compound & case & method & remark & result \\
\hline
α-Ga2O3 (R-3c) with W on 1.56% of the Ga sites (6.5×10²⁰ cm⁻³) & periodic array of neutral dopants, at the undoped r2SCAN lattice, no spin-orbit coupling & TASK on r²SCAN geometries & not checked against measurements & doped-to-undoped conduction band velocity ratio at the filling level for one electron per dopant, corrected for supercell band folding 0.99; spectral weight of the unfolded conduction band at the level corresponding to one electron per dopant 99 %; proportion of conduction-band wavefunction weight on W sites at E$_F$ assuming one electron per dopant 0.3 %; projection of the pristine host conduction band onto the atom the dopant replaces, at the Fermi energy assuming one electron per dopant 0.9 % \\
InN (P63mc) with Sn on 2.78% of the In sites (8.9×10²⁰ cm⁻³) & periodic array of neutral dopants, at the undoped r2SCAN lattice, no spin-orbit coupling & HSE06 on r²SCAN geometries & not checked against measurements & zone-folding-corrected Fermi velocity ratio v$_F$(doped)/v$_F$(undoped band) 1.01; spectral weight of the band crossing E$_F$ after unfolding 98 %; contribution of tin orbitals to the band on the Fermi surface (FS) 1.6 %; replaced-atom character of the undoped band at the Fermi surface 1.1 % \\